Simulation summary

* asymmetric Σ75 grain boundary (3 -4 0)/(2 -11 10) (52.2°) of Cu (fcc) with Cl at the interface, lowest arrangement found, 8.34 solute atoms per nm²: PBEsol (remark: not checked against measurements; the solute changed the boundary's structure) segregation energy per solute, mean, from its most favourable site in bulk Cu (negative if bound) -2.06 eV